Simulation summary

rhombohedral ZrYAs₂ (R3̄m, rhombohedral)
functional: hybrid DFT (HSE06)
DOS within ~0.2 eV of EF: 0.364 states/eV per atom
average Fermi velocity: 6.769 10⁵ m/s

tetragonal InCrHf₂ (P4/mmm, tetragonal), +0.8% uniaxial strain along [100]
functional: OFR2
DOS within ~0.2 eV of EF: 0.660 states/eV per atom
average Fermi velocity: 3.219 10⁵ m/s
total energy per atom referenced to zero strain: 0.369 meV per atom
tension-positive uniaxial stress: 1.067 GPa

orthorhombic AlLa₂Si₂ (Immm, orthorhombic), on the lattice of La2InSi2
functional: hybrid DFT (HSE06)
DOS within ~0.2 eV of EF: 0.586 states/eV per atom

trigonal Sn₂SiC (P3m1, trigonal)
functional: DFT-PBEsol
remark: doubtful
DOS within ~0.2 eV of EF: 0.403 states/eV per atom